{"compound": "rhombohedral ordered In₀.₅Al₀.₅As", "space_group": "R3m", "method": "r²SCAN+rVV10", "u_rms,∥c(In, 298 K) [angstrom]": 0.104, "root mean square atomic displacement (In, ⊥ c, 298 K) [angstrom]": 0.108, "u_rms,∥c(Al, 298 K) [angstrom]": 0.097, "root mean square atomic displacement (Al, ⊥ c, 298 K) [angstrom]": 0.097, "u_rms,∥c(As, 298 K) [angstrom]": 0.093, "root mean square atomic displacement (As, ⊥ c, 298 K) [angstrom]": 0.096}